In experiments on Ti (hcp, P63/mmc), the work function is 4.45 eV ((0001) face). r²SCAN gives a (0001)-oriented surface of ω-Ti (film 12.1 angstroms in thickness) an electron work function of 3.3 eV.
PBEsol predicts that a thin film exposing the (100) face of BaSi (t ≈ 7 Å, outermost Ba atoms replaced with Sr) has an electron work function of 3.4 eV.